Compound; Symmetry; Method; Result
Cs2IF7; No. 15; r2SCAN meta-GGA; "mean atoms-in-molecules (AIM) basin volume for Cs 35.7 Å^3; mean atoms-in-molecules (AIM) basin volume for I 11.6 Å^3; mean atoms-in-molecules (AIM) basin volume for F 15.6 Å^3"
ZrInS2; No. 164; r2SCAN meta-GGA; "R at λ = 450 nm 41 %; R at λ = 550 nm 25 %; R at λ = 633 nm 20 %; R at λ = 650 nm 28 %"
CClF3; No. 36; r²SCAN+rVV10; "shortest C–F bond length 1.33 Å; shortest C–Cl bond length 1.76 Å"
Pd3NiSb2; No. 36; r2SCAN meta-GGA; "number of 5p electrons per antimony atom in filled states 3.4; DOS-weighted average of E − E_F over occupied Sb 5p states -4.34 eV"
In3PdNi2Mg3; No. 189; r2SCAN meta-GGA; volume 17.2 A^3/atom
Ca2CuFeO3S; P4/nmm; r2SCAN meta-GGA; net spin moment 0.00 μB/atom
V2PtGe; P4/mmm; r2SCAN meta-GGA; "vanadium 3d density of states at the Fermi energy per eV per vanadium atom 0.67; platinum 5d density of states at the Fermi energy per eV per platinum atom 0.31; germanium 4s density of states at the Fermi energy per eV per germanium atom 0.005; germanium 4p density of states at the Fermi energy per eV per germanium atom 0.13"
Co2Ag3Cl8; No. 12; HSE06 hybrid DFT; computed band gap in one spin channel 3.57 eV
In2Pd9Zr; No. 123; r2SCAN meta-GGA; "zirconium 4d density of states at the Fermi energy per eV per zirconium atom 0.34; palladium 4d density of states at the Fermi energy per eV per palladium atom 0.40; indium 5s density of states at the Fermi energy per eV per indium atom 0.14; indium 5p density of states at the Fermi energy per eV per indium atom 0.15"
AgPd8; No. 139; r2SCAN meta-GGA; "unscreened Drude ħω_p 5.76 eV; lowest plasmon energy 7.55 eV; plasmonic quality factor −ε_1/ε_2 at 633 nm 0.76; solar absorptance at zero transmittance 27 %; visible light transmission (VLT) through a 10 nm film 24 %; width of the photon-energy range with hyperbolic dispersion 0.00 eV"
OsLaGe3; No. 107; r2SCAN meta-GGA; "ε′(633 nm) 5.9; imaginary part of the relative permittivity at 633 nm 30"
NpRb2I4Br2; No. 12; r²SCAN+rVV10; "effective electron mass at 4° to the c direction 4.1 m_0; effective electron mass in the b direction 4.7 m_0; electron effective mass m* along a direction tilted 4° from the reciprocal axis a* 8.4 m_0"
CuIr2Y2; No. 15; r2SCAN meta-GGA; avg. Im ε_inter for λ from 800 to 2500 nm 33
Ga4PtY; No. 63; r2SCAN meta-GGA; "average partial charge on yttrium by Bader partitioning 1.67 e; average partial charge on platinum by Bader partitioning -1.61 e; average partial charge on gallium by Bader partitioning -0.01 e"
TiCuCsSe3; No. 11; r²SCAN+rVV10; "V_zz(Cs) -9.61 ×10²¹ V/m²; electric field gradient asymmetry η at the cesium nucleus 0.53; size of the Cs NMR quadrupolar coupling C_Q 0.797 MHz; highest nuclear quadrupole resonance frequency of cesium 0.166 MHz; V_zz(Cu) 1.54 ×10²¹ V/m²; electric field gradient asymmetry η at the copper nucleus 0.11"
In3AuPd2Mg3; No. 189; r2SCAN meta-GGA; "modulus of elasticity in shear 37.9 GPa; elastic modulus 99.2 GPa; Poisson's ratio (μ) 0.31; density ρ 8.18 g/cc; bulk modulus B 83.2 GPa; universal elastic anisotropy index 0.59"
Ni12VGe3; No. 123; r2SCAN meta-GGA; computed electronic band gap 0.00 eV
Ti6CN2; No. 136; r2SCAN meta-GGA; "titanium 3d density of states at the Fermi energy per eV per titanium atom 0.65; carbon 2p density of states at the Fermi energy per eV per carbon atom 0.051; nitrogen 2p density of states at the Fermi energy per eV per nitrogen atom 0.042"
SrNi2FeP3O12; No. 74; r²SCAN+U; "K/G 1.86; speed of longitudinal sound waves 7.15 km s⁻¹; shear-wave speed c_s 4.01 km s⁻¹; average sound velocity 4.46 km s⁻¹; Debye temp. 584 K; minimum lattice thermal conductivity κ_min 1.6 W m-1 K-1"
InGaF4; C2/m; r²SCAN shifted to the HSE06 gap; "optical absorption edge at 1 μm⁻¹ (direct transitions only) 3.84 eV; computed absorption edge offset above E_g 0.52 eV; optical absorption edge at 10 μm⁻¹ (direct transitions only) 3.97 eV; direct-transition absorption coefficient α(589 nm) 0.00 per μm; ideal solar conversion efficiency of a 0.5 micron thick PV cell without phonon-assisted absorption 0.2 %"
Nb2SbO7F; No. 65; r2SCAN meta-GGA; CBM effective mass 0.37 m_0
Mo10Tl3O30; No. 12; r²SCAN+U; density ρ 5.43 g/cc
K2Cu(SO4)Cl2; Pnma; r2SCAN meta-GGA; "shortest S–O bond length 1.46 Å; shortest Cu–O bond length 2.01 Å; shortest Cu–Cl bond length 2.23 Å; shortest K–O bond length 2.72 Å"
Os3W; No. 194; r2SCAN meta-GGA; E_form -0.05 eV atom⁻¹